DFT results

According to r2SCAN, Bi1 Ga1 In5 [P4/mmm] has an In 5s contribution to N(EF) in states per eV per In atom of 0.14, an In 5p contribution to N(EF) in states per eV per In atom of 0.31, a Ga 4s contribution to N(EF) in states per eV per Ga atom of 0.078, a Ga 4p contribution to N(EF) in states per eV per Ga atom of 0.37, a Bi 6s contribution to N(EF) in states per eV per Bi atom of 0.044 and a Bi 6p contribution to N(EF) in states per eV per Bi atom of 0.60. At the r2SCAN level, Ga1 Pt2 Sb1 Zr2 [I-42d] shows a splitting of the top two valence bands of 0.00 eV. At the r2SCAN level, Co1 La6 Pt1 Rh2 [R3] shows an imaginary dielectric function ε2 (interband only) at 3 eV of 13 and an imaginary dielectric function ε2 (interband only) at 5 eV of 6.9. According to r2SCAN+rVV10, Ag1 Cu1 In2 Te4 [I-4] has an avg. Bader charge (Ag) of 0.12 e, an avg. Bader charge (Cu) of 0.23 e, an avg. Bader charge (In) of 0.81 e and an avg. Bader charge (Te) of -0.49 e. At the HSE06 level, Sr2H2IBr [P4mm] shows a theoretical energy band gap of 4.45 eV. According to r2SCAN, recoil-free γ-ray resonance absorption by tin-119 in Mo1 Nb6 Sn1 [Pm-3] has a δIS (Sn, rel. to CaSnO3 or SnO2) of 1.46 mm/s and a Mössbauer quadrupole splitting of tin of 0.00 mm/s. At the r2SCAN level, Sn1 Ti2 [Cmcm] shows an unscreened plasma frequency of 2.22 eV, a Fermi-surface rms average of vF of 2.26 ×10⁵ m/s, a product of resistivity and mean free path of 25.4 ×10⁻¹⁶ Ω m², a minimum plasma energy ħω_p of 1.86 eV, a ħω_p (max) of 2.48 eV and a best-axis ρλ of 20.1 ×10⁻¹⁶ Ω m². At the r2SCAN level, Ca1 Ge1 Ni4 P2 [P4/mmm] shows a real part of the dielectric function at 633 nm of -1.7 and an imaginary part of the dielectric function at 633 nm of 13.